Computed values

At the vdW-DF-cx level, the (101) surface of Fe8Si (space group I4/mmm) (9.3 Å film) (remark: doubtful: it includes the strain energy of another functional's geometry) shows a surface energy of 3.57 J/m².
According to r2SCAN meta-GGA, Re₂NiO₈ (space group P3̄m1) has a largest spin moment on one atom of 1.708 μB.